When Mg on Al's site next to Sr on La's site in rhombohedral LaAlO3 [R-3c] is calculated with HSE06 (remark: the host may rearrange around Mg_Al–Sr_La(+1); a level of Mg_Al–Sr_La may be missing), the binding energy of the complex (energy cost of separating the pair) for Mg_Al (q = +1) + Sr_La (q = 0) ⇌ (Mg_Al–Sr_La) (q = +1) is 0.44 eV.

When substitutional Ba on the Hf site complexed with substitutional C on the O site in monoclinic HfO2 [P21/c] is calculated with r2SCAN, the binding energy of the complex (energy cost of separating the pair) for Ba_Hf (q = -2) + C_O (q = +3) ⇌ (Ba_Hf–C_O) (q = +1) is 2.99 eV.

When Cl on O's site next to Hf on Al's site in alpha-Al2O3 [R-3c] is calculated with HSE06 (remark: the host may rearrange around Cl_O–Hf_Al(-3); some electrons of Cl_O–Hf_Al(-3) may be the host's own; a lower state of Cl_O–Hf_Al(-3) may be missing; the host may rearrange around Cl_O(-1); some electrons of Hf_Al(-2) may be the host's own), the binding energy of the complex (energy cost of separating the pair) for Cl_O (q = -1) + Hf_Al (q = -2) ⇌ (Cl_O–Hf_Al) (q = -3) is 1.73 eV.

When Al on Si's site next to C on O's site in alpha-quartz SiO2 [P3221] is calculated with HSE06 (remark: Al_Si–C_O(-3) is lower with its parts further apart; Al_Si–C_O(-3) may not be converged), the binding energy of the complex (energy cost of separating the pair) for n-type limit, EF = Ec is -2.17 eV.

We ran PBE0 on substitutional Ca on the Zr site complexed with substitutional N on the O site in monoclinic ZrO2 (remark: the host may rearrange around Ca_Zr(0); the host may rearrange around N_O(+3)) and found that its binding energy of the complex (energy cost of separating the pair) for Ca_Zr (q = 0) + N_O (q = +3) ⇌ (Ca_Zr–N_O) (q = +3) is 2.61 eV.